Compound & Symmetry & Functional & Enthalpy of formation [eV/atom] \\
\hline
Cd$_4$S$_2$Te$_3$Zn & R3m, #160 & PET-OMat-S (machine-learned potential) & -0.50 \\